Q: What does r2SCAN+SOC give for Pd4AuSn in C2/m, No. 12 (uniaxially strained by +1.5% along [001], zero transverse strain)?
A: The density of states within about 0.2 eV of the Fermi energy is 0.385 states/eV per atom, the E(ε) − E(0) is 2.263 meV per atom and the uniaxial stress (tension positive) is 2.925 GPa.

Q: What does TM give for BaCu2Te2 in I4/mmm, No. 139?
A: The formation enthalpy is -0.70 eV per atom.

Task: estimate the HSE06 hybrid DFT result for Zr2AsPTeSe in Cm, No. 8.
Answer: atomic volume 20.8 A^3/atom

Q: What does GGA-PBEsol give for Sc3GaO in Pm-3m, No. 221?
A: The directionally averaged bare plasma frequency is 3.686 eV, the (ρλ)_avg over directions is 13.97 10⁻¹⁶ Ω m², the Poisson's ratio νH in the Hill approximation is 0.231, the isotropic aggregate VP is 6.826 km/s, the transverse sound velocity vt of the polycrystalline aggregate is 4.037 km/s and the Debye characteristic temperature from elastic data is 529.3 K.

Task: estimate the r2SCAN meta-GGA result for La3Zn2Ga in P4/mmm, No. 123.
Answer: formation enthalpy -0.42 eV per atom

Q: What does PET-OMAD-S (machine-learned potential) give for LiZnP in P63mc?
A: The softest optical mode frequency at q = 0 (negative if unstable) is 112.6 cm⁻¹.

Task: estimate the r2SCAN meta-GGA result for PbGeSi3 in R3m, No. 160.
Answer: D_calc 5.009 g/cm³, average nearest-neighbor distance 2.427 Å, cell length a 4.070 Å, lattice constant c 50.47 Å and mean distance between the lead site and the 4 closest atoms 2.618 Å

Task: estimate the r2SCAN meta-GGA result for MnCu2Al3 in Cmmm.
Answer: atomic volume 13.1 A^3/atom

Q: What does r2SCAN meta-GGA give for NaLiSrSiO4 in I-4, No. 82 (-1% (001) biaxial strain) (remark: without LO-TO splitting)?
A: The highest Γ-point phonon frequency is 883 cm⁻¹.

Q: What does optPBE-vdW give for SnH4 in C2/c (remark: without LO-TO splitting)?
A: The highest Γ-point phonon frequency is 1878 cm⁻¹.

Q: What does r2SCAN meta-GGA give for TlSeO3F in P21/m?
A: The formation enthalpy is -1.07 eV per atom.

Task: estimate the r2SCAN meta-GGA result for VNi6Bi in P4/mmm, No. 123 (-3% (001) biaxial strain).
Answer: atomic volume 12.0 A^3/atom

Q: What does GGA-PBEsol give for LiNbIrTl in F-43m, No. 216 (remark: without LO-TO splitting)?
A: The highest Γ-point phonon frequency is 386 cm⁻¹.

Task: estimate the vdW-DF3-opt2 result for YPt5Te in P4/mmm, No. 123.
Answer: formation enthalpy -0.58 eV per atom

Q: What does DFT-LDA give for HfPt2Au in I4/mmm, No. 139 (+1% (001) biaxial strain)?
A: The density of states within about 0.2 eV of the Fermi energy is 0.281 states/eV per atom, the average electron speed at the Fermi level is 6.934 10⁵ m/s, the E(ε) − E(0) is 2.766 meV per atom and the ⟨σ∥⟩ (tension positive) is 2.898 GPa.

Q: What does RPA@r2SCAN give for TiS in P-6m2?
A: The formation enthalpy is -1.68 eV per atom.
Measurements on TiS (P63/mmc) find a formation enthalpy of -1.41 eV/atom (298 K).

Q: What does HSE12s give for TiSnS2Te2 in P3m1, No. 156 (at the lattice parameters of ZrSnS2Te2)?
A: The density of states within about 0.2 eV of the Fermi energy is 0.104 states/eV per atom.

Task: estimate the N12-SX result for Hg2InAlI4 in P1, No. 1 (ε_biax = +2.25% in the (001) plane, all other strains zero).
Answer: calculated bandgap 2.14 eV

Task: estimate the GGA-PBEsol result for Ir2In3 in P-3m1, No. 164.
Answer: C33 278.7 GPa, C44 49.02 GPa, directionally averaged bare plasma frequency 5.317 eV, bare in-plane plasma frequency ωp,ab 5.787 eV, intraband plasma energy for polarisation parallel to the c axis 4.224 eV and (ρλ)_avg over directions 10.46 10⁻¹⁶ Ω m²

Task: estimate the GGA-PBEsol result for Mg2Zn2SSe3 in P3m1 (+1% uniaxial strain along [11-20]).
Answer: atomic volume 23.4 A^3/atom

Q: What does r2SCAN meta-GGA give for La2PdTe in R-3m, No. 166?
A: The D_calc is 6.748 g/cm³, the average nearest-neighbor distance is 3.093 Å, the cell length a is 4.327 Å, the lattice constant c is 23.31 Å and the mean distance between the palladium site and the 6 closest atoms is 3.016 Å.

Task: estimate the LAK result for Ti6GaN in R-3, No. 148.
Answer: atomic volume 15.7 A^3/atom

Q: What does r2SCAN meta-GGA give for RbCdYCl6 in P312, No. 149?
A: The ω_max(Γ) of the simulation cell is 258.5 cm⁻¹.

Q: What does PBEsol+DMFT give for Lu2RhNi in P4/mmm, No. 123?
A: The calculated bandgap is 0.00 eV.